Simulation summary

According to RPBE + a wind-force scattering model, the jump of one solute Cu atom into a neighboring Mo vacancy in Mo [Im-3m] (2.73 Å jump with fractional vector 0.5, 0.5, 0.5) (remark: the same calculation in r2SCAN missed its lab check; its sign is often wrong in transition metals) has an electron-wind coefficient K = Z*$_{wind}$ ρ for current along the jump (negative for a push along the electron flow) of -43 μΩ·cm.